Calculated properties

We ran GGA-PBEsol on O9Pb3TiZr2 [Pm, no. 6] (biaxially strained by -2% in the (001) plane) and found that its energy relative to the unstrained cell is 4.147 meV/atom and its mean in-plane stress, positive in tension is -2.083 GPa. We ran MACE-MPA-0 (machine-learned potential) on Hf2KLaO6 [I-42m, no. 121] and found that its lowest optical phonon at the zone centre (negative if imaginary) is -97.41 cm⁻¹. When K2LiFeH6 [P4/mmm] is calculated with GGA-PBEsol, the volume is 11.3 Å³/atom. When GaNaSTe [R3m, no. 160] is calculated with GGA-PBEsol, the mean electron mass is 0.12 m_e. When O8Si3Ti [R-3m, no. 166] (biaxially strained by -2.25% in the (11-20) plane) is calculated with LDA (remark: doubtful), the mean electron mass is 3.44 m_e. We ran LDA on O5SnW [Pm, no. 6] and found that its calculated smallest direct gap is 0.841 eV. When AsBrMn2 [P3m1, no. 156] (at a pressure of 3 GPa) is calculated with rVV10, the density of states at the Fermi level is 0.577 states/eV per atom, the mean Fermi velocity is 1.761 10⁵ m/s and the largest spin moment on one atom is 3.205 μB. When N7Sc4Y3 [R-3m, no. 166] (R-3m ordering, 29% unlike pairs) is calculated with optB88-vdW (remark: doubtful: it includes the strain energy of another functional's geometry), the energy of formation is -2.12 eV/atom. We ran GGA-PBE on Co2Fe3MnNi2 [Fmmm, no. 69] (biaxially strained by +2% in the (001) plane) (remark: doubtful) and found that its density of states within about 0.2 eV of the Fermi level is 0.977 states/eV per atom, its spin polarisation near the Fermi level is -65.44 %, its largest spin moment on one atom is 3.137 μB and its energy relative to the unstrained cell is 7.386 meV/atom. We ran PET-OMat-S (machine-learned potential) on Ta3V8W [R3m, no. 160] (biaxially strained by -2.4% in the (0001) plane) and found that its volume is 14.6 Å³/atom. When ordered Ga0.2Al0.8P [I-4, no. 82] is calculated with GGA-PBE, the hole mass (harmonic mean over directions) is 0.321 m_e. We ran WC on AgInSSe [I212121, no. 24] (biaxially strained by +2% in the (010) plane) and found that its calculated band gap is 0.00 eV. We ran r²SCAN+rVV10 on TiPI [P3m1] and found that its volume is 24.7 Å³/atom. We ran GGA-PBE on TaV3C4 [P-6m2] and found that its energy of formation is -0.36 eV/atom. We ran GGA-PBE on scheelite-type GeHfO4 (uniaxial [110] strain of +2.25%) and found that its lowest optical phonon at the zone centre (negative if imaginary) is 128.8 cm⁻¹. When GaO6Sc3 [R3, no. 146] is calculated with GGA-PBEsol, the mean electron mass is 1.75 m_e.